DFT results

r2SCAN+rVV10 shifted to the HSE06 gap gives C14H15FN4O4 (P-1) a refractive index at long wavelengths of 1.73, an electronic permittivity of 2.98, a refractive index at 589 nm of 1.76, a birefringence at long wavelengths of 0.359, a birefringence at 589 nm of 0.403 and a Abbe number of 26.